Calculated properties

polar orthorhombic (Pca21) HfO₂ with Nd on 6.25% of the cation sites and compensating vacancies on 1.56% of the O sites, (001) layer biaxially strained by 0%, one Hf₃₀Nd₂O₆₃ quasirandom cell, no configurational averaging
functional: r2SCAN+rVV10
mean Bader charge of Nd: 2.20 e
mean Bader charge of Hf: 2.73 e
mean Bader charge of O: -1.37 e

TaN in P-62m, dissolved Na, rich limits set by the pure elements or spontaneous vacancies, ignoring other compounds
functional: RPBE on r2SCAN geometries
remark: not checked against measurements; may not be converged with the cell's size; this route is in doubt
equilibrium activation energy of diffusion as an interstitial, from its most stable site (Ta-rich): 9.10 eV
equilibrium activation energy of diffusion as an interstitial, from its most stable site (N-rich): 11.06 eV

monolayer TiOI₂ in the NbOI₂ structure, optimized after seeding polar displacements
functional: PBEsol
remark: not checked against measurements
lattice constant along the metal-oxygen chain axis: 3.770 Å
lattice constant along the halogen-bridged axis: 7.740 Å

InAs (F-43m) with Sn on 6.25% of the As sites (1.1×10²¹ cm⁻³), periodic array of neutral dopants, at the undoped r2SCAN+rVV10 lattice, no spin-orbit coupling
functional: TASK on r2SCAN geometries
remark: not checked against measurements
spectral weight kept by the unfolded band (at the Fermi surface): 57 %
share of the band on Sn (at the Fermi surface): 19 %
share of the band on the replaced atom before doping (at the Fermi surface): 4.6 %

isolated Rh adatom on Ag(111) at an A step (square microfacet)
functional: RPBE
remark: the same calculation in r2SCAN+rVV10 missed its lab check on metal adatoms; the adatom is metastable, as it's lower once it enters or rearranges the surface
adsorption energy at the step's foot, from the free atom (negative if bound): -3.170 eV

gaseous Hf(OMe)3(OSiMe3), name: trimethoxo(trimethylsiloxo)hafnium
functional: binary-encounter-Bethe (BEB) theory on Hartree-Fock orbitals with an ωB97M-V threshold
remark: not checked against measurements
total electron-impact ionization cross section at 10 eV: 0.0757 Å²
total electron-impact ionization cross section at 12 eV: 0.678 Å²
total electron-impact ionization cross section at 15 eV: 2.88 Å²
total electron-impact ionization cross section at 20 eV: 9.02 Å²
total electron-impact ionization cross section at 30 eV: 18.6 Å²
total electron-impact ionization cross section at 50 eV: 27.1 Å²

SiI₃* → SiI₂* + I* on the Si/Ti-terminated C54-TiSi₂(131) surface (lattice parameters a < b < c)
functional: rev-vdW-DF2
I-Si distance in the transition state (breaking bond): 3.16 Å
magnitude of the transition state's imaginary frequency (rigid slab): 55 cm-1
net Bader charge on the adsorbate in the transition state: -0.81 e
zero-point correction to the forward barrier: -0.01 eV

amorphous In-Ga-Zn oxide (In:Ga:Zn = 1:1:4), O atom (neighbours Ga at 1.85 Å (which has 4 O), Zn at 1.94 Å (4 O), In at 2.05 Å (2 O); 3.57 Å from the defect) at an O vacancy holding one H (charge 0; as H on metal; the missing O was bonded to 1 In and 2 Zn; nearest metals Zn at 1.8 Å, Zn at 1.9 Å, In at 2.5 Å, Zn at 2.8 Å and In at 3.0 Å)
functional: HSE06 on r2SCAN geometries
remark: a learned potential made the glass; this form is never the stable one in HSE06
net s spin on the atom (in its PAW sphere): 0.006 electrons
net p spin on the atom (in its PAW sphere): 0.099 electrons

IrSi (iridium monosilicide) in Pnma, Znᵢ diffusion, lattice parameters b < a < c
functional: r2SCAN
Bader charge of Zn (at the transition state): 0.40 e
magnetic moment of Zn (at the transition state): 0 μB
relaxation volume (at the transition state): 15.3 Å³
shortest Zn-Si distance (at the transition state): 2.32 Å
shortest Zn-Ir distance (at the transition state): 2.41 Å

Nb_1 on Ru(101̄0)
functional: transition-state theory on RPBE with PBEsol's prefactor
remark: the same calculation in r2SCAN+rVV10 missed its lab check on barriers; the program warned about an electronic state; the slab's magnetism may be an artefact
rate per path of hopping in the second easiest direction (25 °C): 1.4e-06 s⁻¹
rate per path of hopping in the second easiest direction (100 °C): 0.0060 s⁻¹
rate per path of hopping in the second easiest direction (250 °C): 82 s⁻¹
rate per path of hopping in the second easiest direction (400 °C): 16000 s⁻¹

amorphous Si₃N₄ surface with 4.3 NH₂ and 4.3 NH groups per nm², C atom (bonded to 3 H and N; C-N 1.48 Å; one of 7 alike) of intact adsorbed Hf(NMe2)4, at a coverage of 0.86/nm²
functional: r2SCAN ΔSCF on r2SCAN+rVV10 geometries
remark: not checked against measurements; one small patch, and a learned potential made the glass; the surface is metastable, as it has a lower form; a bond of the surface opens
core-level C 1s binding-energy shift (relative to C bonded to 3 H and N in gaseous Hf(NMe2)4, a mean over 8 such atoms): -1.05 eV
initial-state part of the C 1s shift (relative to C bonded to 3 H and N in gaseous Hf(NMe2)4, a mean over 8 such atoms): 0.14 eV
final-state (screening) part of the C 1s shift (relative to C bonded to 3 H and N in gaseous Hf(NMe2)4, a mean over 8 such atoms): -1.19 eV

isolated slab with 6 metal-atom layers built from bulk P21/c Hf₀.₅Zr₀.₅O₂ in the (111) orientation, Hf–Zr alternating planes, no adsorbates, 2 Y_Hf + 1 V_O / 49 Å², dopants in cation layer 2 counted from the surface
functional: r2SCAN on r2SCAN+rVV10 geometries
remark: the same calculation in r2SCAN+rVV10 missed its lab check
segregation energy from the film's middle (negative if favorable): -0.597 eV per Y

(101) surface of α-cristobalite SiO₂ with a single-silanol density of 4.9 nm⁻², C atom (in C6H18N3O3Zr; bonded to 2 H, N and O) of the adsorbed product of the step O-Zr(NMe2)3* + O3 → O-Zr(NMe2)2(NMeCH2-OOOH)* (earlier: Zr(NMe2)4 binds at O-H and loses NMe2 as HNMe2), at a coverage of 0.61/nm²
functional: PBEsol ΔSCF on r2SCAN+rVV10 geometries
remark: its lab check passed, but had no case like this; the product may have lower forms
core-level C 1s binding energy (from the vacuum level of the adsorbate-free surface, calibrated to one measured line): 292.52 eV

Si0.5Ge0.5(100)-(2×1), with one Cl on each dimer atom, surface Si atom (bonded to 2 Ge, and to 2 O of the adsorbate; 1.2 Å below the adsorbate-free surface's top heavy atom) beside intact adsorbed RuO4, coverage 0.82 per nm²
functional: r2SCAN on r2SCAN+rVV10 geometries
remark: one random arrangement of the alloy; at best metastable, as a reacted form is lower; a bond of the surface opens
Bader charge of Si (ground state): 1.80 e
Bader charge of Si (with the core hole, counting its charge): 1.33 e

A-type lanthanum sesquioxide, defect pair of a H interstitial and substitutional Si on the La site, charge +1, spin 1/2, about C1 symmetry, nucleus: La with 7 O at 2.34 to 2.80 Å, 3.85 Å from the atom with the most spin
functional: DD-PBE0 on HSE06 geometries
remark: hardly checked against measurements for such a metal; this charge is never the stable one; probably depends on the cell's size; the orbital term is left out, and may be large; the isotropic part lacks core polarization
isotropic ¹³⁹La hyperfine coupling a: 24.2 MHz
axial ¹³⁹La hyperfine coupling b (A∥ = a + 2b): -0.37 MHz

Pt diffusion along the coincidence interface of Cu(111) with Ta-terminated WC-type TaN(0001), matched at 4:3 surface cells, rotated by 30°, TaN strained by -0.6% and -0.6%
functional: r2SCAN
remark: this method missed its lab check; an idealized interface; may depend on the cell's width
migration barrier of the pair of substitutional Pt and a vacancy on Cu sites (along [-101]): 0.89 eV
migration barrier of the pair of substitutional Pt and a vacancy on Cu sites (along [1-21]): 0.89 eV

C dangling bond (backed by three Si, a C adatom over a second-layer C) with P in place of the C near the interface of SiO2 on the polar faces of 4H-SiC, depth 0.4 Å in a-SiO₂ from interface 1, on Si-face 4H-SiC (0001)
functional: HSE06
remark: one site in one model
net spin moment (charge state +2): 0.00 μB
length of the P atom's shortest bond, to C (charge state +2): 2.059 Å
intrinsic atomic orbital (IAO) charge of the P atom (charge state +2): 0.14 e

3C-SiC (space group F-43m) with 1.56% of the C atoms replaced by Se (7.6×10²⁰ cm⁻³), periodically repeated neutral dopants, lattice constants fixed at the undoped r2SCAN values, no SOC
functional: r2SCAN
remark: not checked against measurements
shift on doping of the lowest level into which the conduction band edge splits: -0.397 eV
spectral weight of the lowest level into which the conduction band edge splits: 32 %
shift on doping of the second-lowest level into which the conduction band edge splits: 0.012 eV
spectral weight of the second-lowest level into which the conduction band edge splits: 67 %

fluorite calcium difluoride, substitutional La on the Ca site, net magnetization 0 μB (q = -1), 1 μB (q = -2)
functional: HISS
remark: a lower electronic state was found; such barriers missed their lab check, and real ones can be far lower
classical capture barrier from the configuration-coordinate curves (electron capture at charge -1): 0.18 eV
Marcus capture barrier (electron capture at charge -1): 0.18 eV

amorphous HfO₂ on single-layer WS₂, S atom (bonded to 3 W at 2.38 to 2.39 Å; 3.0 Å from the defect's centre; 1.6 Å into the monolayer WS2 from the interface) at an O dangling bond (backed by two Hf) with Cl in place of the O (charge 0; 1.0 Å into the amorphous HfO2 from the interface) in a stack
functional: HSE06 on HSE06+D3(BJ) geometries
remark: one small model of the interface
intrinsic-atomic-orbital (IAO) charge of S (ground state): -0.16 e

amorphous In-Ga-O with In:Ga = 2:1, O atom (bonded to 4 In; 3.74 Å from the defect) at interstitial H (charge -1; as a hydroxyl; nearest metals In at 2.5 Å, In at 2.6 Å, In at 2.7 Å, Ga at 2.8 Å and Ga at 3.1 Å)
functional: LAK on r2SCAN geometries
remark: such values missed their lab check; a learned potential made the glass; metals trap two of the electrons, and in HSE06 such forms are almost never as stable as charge +1; includes a lasting rearrangement of the glass
quadrupole coupling C_Q of ¹⁷O: 1.60 MHz

clean monoclinic HfO₂(001) surface, surface Hf atom (bonded to 6 O; 0.8 Å below the adsorbate-free surface's top heavy atom) beside intact adsorbed RuCp2, at a coverage of 0.95/nm²
functional: HSE06 ΔSCF on r2SCAN+rVV10 geometries
remark: its lab check passed, but had no case like this; the surface is metastable, as it has a lower form; a bond of the surface opens; less sure for a transition metal in a compound
core-level Hf 4f7/2 binding-energy shift (relative to the substrate's own line): -0.24 eV

gas-phase dissociative electron attachment e⁻ + YCp2H → YCp2⁻ + H
functional: B2GP-PLYP-D3(BJ)//ωB97X-D3(BJ)
remark: not checked against measurements
thermochemical threshold energy at 0 K: 2.81 eV

Cl-covered In₀.₅Ga₀.₅As(110) at a coverage of 16.5 Cl atoms/nm², starting from the clean surface, removal of one surface atom as GaCl3(g), 1.46 nm² surface cell
functional: RPBE//r2SCAN+rVV10
remark: not checked against measurements; a rebuilt layer, which a real surface needn't reach; an upper bound; the alloy is an ordered stand-in
removal energy (at the easiest site found, with any ligands taken from the surface): -0.26 eV